DFT results

rubidium vanadyl phosphate (space group P2_12_12_1, #19) by r²SCAN+U => occupation n_4p per Rb atom 6.0, occupied Rb 4p band center relative to the valence band maximum -9.41 eV, occupation n_3d per V atom 3.1, occupied V 3d band center relative to the valence band maximum -3.09 eV, occupation n_3p per P atom 1.0, occupied P 3p band center relative to the valence band maximum -6.40 eV
In2ZnSc (space group P4/mmm, #123) by r2SCAN => shortest Sc–In bond length 3.05 angstrom, shortest Zn–In bond length 3.05 angstrom